{"compound": "ordered Cs0.25K0.75Br", "space_group": "Cmmm", "method": "r2SCAN+rVV10", "effective mass of holes in the a direction [m_e]": 2.1, "m*_h,∥c [m_e]": 2.9, "b-axis hole effective mass [m_e]": 7.5}
{"compound": "BaSr(CO3)2", "space_group": "C2/c", "method": "r2SCAN", "pressure derivative of the band gap [meV/GPa]": 78.6, "calculated bandgap volume deformation potential α_V [eV]": -4.70, "bulk modulus under hydrostatic loading [GPa]": 59.8}
{"compound": "La4PdSe2S", "space_group": "P2/m", "method": "r2SCAN+rVV10", "bulk modulus [GPa]": 73}
{"compound": "BaIn3Ge2", "space_group": "C2/m", "method": "r2SCAN", "ε′(633 nm)": 1.5, "imaginary part of the dielectric function at 633 nm": 30}
{"compound": "ThNiAl", "space_group": "P-62m", "method": "r2SCAN", "DOS at E_F [per eV per atom]": 0.37}
{"compound": "CuAg4Au5", "space_group": "P4/mmm", "method": "r2SCAN", "average Bader charge of Cu [e]": 0.38, "average Bader charge of Ag [e]": 0.21, "average Bader charge of Au [e]": -0.25}
{"compound": "LiYbAlCl6", "space_group": "P-31c", "method": "r2SCAN shifted to the HSE06 gap", "direct optical absorption onset E_onset at 1 μm⁻¹ [eV]": 3.40, "calculated absorption threshold measured from the band-gap energy [eV]": 0.01, "direct optical absorption onset E_onset at 10 μm⁻¹ [eV]": 3.48, "optical absorption coefficient for vertical transitions at a wavelength of 589 nm [per μm]": 0.00, "theoretical maximum power conversion efficiency of a 0.5 μm thick solar cell from direct absorption [%]": 1.7}
{"compound": "Ti4Ga2CN", "space_group": "P-3m1", "method": "r2SCAN", "formation energy from the elements [eV atom⁻¹]": -1.1}
{"compound": "Sc6AlSi2", "space_group": "Immm", "method": "r2SCAN", "DOS at E_F [per eV per atom]": 0.69}
{"compound": "K3Cu2RhF9", "space_group": "P-3m1", "method": "HSE06", "calculated bandgap E_g for a single spin orientation [eV]": 3.30}
{"compound": "BaCa2Mg2", "space_group": "P4/mbm", "method": "r2SCAN", "ε′(633 nm)": -6.4, "imaginary part of the dielectric function at 633 nm": 8.9}
{"compound": "LaAg2Bi2", "space_group": "Cmcm", "method": "r2SCAN+rVV10", "remark": "metallic, and in good metals electrons carry most of the heat", "bulk modulus divided by modulus of rigidity": 2.17, "longitudinal wave velocity [km s⁻¹]": 3.25, "transverse acoustic velocity [km s⁻¹]": 1.74, "average sound velocity [km s⁻¹]": 1.94, "θ_D [K]": 196, "minimum lattice thermal conductivity κ_min [W/(m·K)]": 0.43}
{"compound": "MgZrGa", "space_group": "I4/mmm", "method": "r2SCAN", "DOS at E_F [per eV per atom]": 0.36}
{"compound": "MnNb3(PO4)6", "space_group": "P1", "method": "r2SCAN+U", "V_zz at the Mn nucleus [×10²¹ V/m²]": 11.5, "EFG asymmetry parameter η at the Mn site": 0.01, "size of the Mn NMR quadrupolar coupling C_Q [MHz]": 91.9, "highest ν_NQR(Mn) [MHz]": 27.6}
{"compound": "Bi2Te3", "space_group": "C2/m", "method": "HSE06", "calculated smallest direct gap [eV]": 1.14, "calculated E_g (with SOC) [eV]": 0.27, "calculated spin-orbit-corrected direct band-gap energy [eV]": 0.30, "experiment": "Bi2Te3 (R-3m): smallest direct gap = 0.18 eV; Bi2Te3 (tellurobismuthite, R-3m): band gap = 0.15 eV"}
{"compound": "K5V3Cl12", "space_group": "P-62m", "method": "r2SCAN+U+rVV10", "mean atomic volume [Å³ per atom]": 25}
{"compound": "BiBO3", "space_group": "P2/c", "method": "r2SCAN", "effective electron mass at 3° to the ab-plane normal [m_e]": 0.74, "electron effective mass along [010] [m_e]": 1.3, "m_e* at 3° from a [m_e]": 1.4}
{"compound": "Cu3Au4Al", "space_group": "I4/mmm", "method": "r2SCAN", "formation energy from the elements [eV atom⁻¹]": -0.2}
{"compound": "Ba5Sr4Mg2", "space_group": "Pbam", "method": "r2SCAN", "5p orbital population per Ba atom (occupied states)": 6.0, "mean energy of the filled barium 5p states measured from the Fermi level [eV]": -14.59}
{"compound": "Ba2Zn2SbAsF2", "space_group": "P4mm", "method": "r2SCAN", "density of states at the Fermi level with spin-orbit coupling [per eV per atom]": 0.011}
{"compound": "Pd15InBi4", "space_group": "P4/mmm", "method": "r2SCAN", "unscreened plasma energy of the conduction electrons [eV]": 3.21, "lowest principal unscreened plasma frequency [eV]": 2.47, "plasmonic quality factor −ε_1/ε_2 at 633 nm": 0.25, "α_s (opaque sample) [%]": 37, "daylight transmittance of a 10 nm film [%]": 15, "hyperbolic window width [eV]": 0.00}
{"compound": "MgBrCl", "space_group": "C2/m", "method": "r2SCAN+rVV10", "size of the Br NMR quadrupolar coupling C_Q [MHz]": 16.2, "highest ν_NQR(Br) [MHz]": 9.25, "V_zz at the Cl nucleus [×10²¹ V/m²]": -2.73, "EFG asymmetry parameter η at the Cl site": 0.34, "size of the Cl NMR quadrupolar coupling C_Q [MHz]": 5.39, "highest ν_NQR(Cl) [MHz]": 2.75}
{"compound": "Pd2AuF8", "space_group": "C2/m", "method": "r2SCAN", "bulk modulus [GPa]": 42}
{"compound": "Ta2RhAu", "space_group": "I4/mmm", "method": "r2SCAN", "ρλ product along the least favorable axis [×10⁻¹⁶ Ω m²]": 9.15}
{"compound": "InTiVI6", "space_group": "C2", "method": "r2SCAN+U+rVV10 shifted to the HSE06 gap", "n (E ∥ a, λ = 589 nm)": 2.20, "refractive index along the b axis at 589 nm": 2.30, "n_c(589 nm)": 2.34}
{"compound": "MgTi2Co2", "space_group": "P4/mbm", "method": "r2SCAN", "maximum local spin magnetic moment μ_spin within a sphere [Bohr magnetons]": 0.64, "ΔE (lowest non-altermagnetic order minus lowest altermagnetic order) [meV per magnetic atom]": -2.6}
{"compound": "Rb2CaMnF6", "space_group": "Fm-3m", "method": "HSE06", "largest magnitude of the magnetisation integrated over one Mn-centred atomic sphere [Bohr magnetons]": 4.28}
{"compound": "TaCo4Zn3", "space_group": "I4/mmm", "method": "r2SCAN", "maximum local spin magnetic moment μ_spin within a sphere [Bohr magnetons]": 1.25, "ΔE (lowest non-altermagnetic order minus lowest altermagnetic order) [meV per magnetic atom]": -54}
{"compound": "MnNbS4", "space_group": "P2/m", "method": "r2SCAN+rVV10", "nearest-neighbour Mn–S distance [Å]": 2.38, "nearest-neighbour Nb–S distance [Å]": 2.43}
{"compound": "LaNiGeSi2", "space_group": "I4mm", "method": "r2SCAN", "V_zz at the Si nucleus [×10²¹ V/m²]": 5.01, "EFG asymmetry parameter η at the Si site": 0.05}
{"compound": "V3Co7", "space_group": "C2/m", "method": "r2SCAN", "magnetization [T]": 0.35, "spin polarisation P(E_F) [%]": -40}
{"compound": "CaZn2(AsO4)2", "space_group": "P-1", "method": "r2SCAN", "average Bader charge of Ca [e]": 1.68, "average Bader charge of Zn [e]": 1.38, "average Bader charge of As [e]": 2.82, "average Bader charge of O [e]": -1.26}